First-principles data

diamond cubic Si in Fd-3m, Al_{Si}-B_{Si} associate, charge -1, spin 1/2, about C3v symmetry, nucleus: Si with 4 Si at 2.36 to 2.37 Å, 6.44 Å from the atom with the most spin, mean of 3 alike; DD-PBE0 on HSE06 geometries (remark: probably depends on the cell's size); net spin on the atom (in its Voronoi cell): 0.011 electrons
α-quartz SiO2 in P3_221, P_{Si}-V_{Si} associate, charge 0, spin 1/2, about C1 symmetry, nucleus: P with 4 O at 1.45 to 1.58 Å, part of the defect, 3.87 Å from the atom with the most spin; hybrid DFT (HSE06); net spin on the atom (in its Voronoi cell): 0.000 electrons
4H-SiC in P63mc, vacancy of C next to a vacancy of C, 4H polytype, charge -1, spin 1/2, on the quasi-cubic site of C and the quasi-cubic site of C, about C1 symmetry, nucleus: C with 4 Si at 1.88 to 1.90 Å, 1.88 Å from the atom with the most spin; r2SCAN on HSE06 geometries; net spin on the atom (in its Voronoi cell): 0.037 electrons
zinc-blende SiGe in F-43m, B on Ge's site next to a vacancy of Si, an ordered alloy, charge -1, spin 1, about C3v symmetry, nucleus: Si with 4 Ge at 2.40 to 2.41 Å, 6.17 Å from the atom with the most spin, mean of 3 alike; PBEsol on HSE06 geometries (remark: the ground state is unsure); net spin on the atom (in its Voronoi cell): 0.012 electrons
beta-Si3N4, Mg_{Si}, charge -1, spin 1/2, about Cs symmetry, nucleus: Si with 4 N at 1.73 Å, 4.17 Å from the atom with the most spin, mean of 2 alike; r2SCAN on HSE06 geometries; net spin on the atom (in its Voronoi cell): 0.000 electrons
monoclinic HfO2, Mo_{Hf}, charge +1, spin 1/2, about C1 symmetry, nucleus: Hf with 7 O at 2.04 to 2.23 Å, 3.41 Å from the atom with the most spin; PBEsol on HSE06 geometries; net spin on the atom (in its Voronoi cell): 0.007 electrons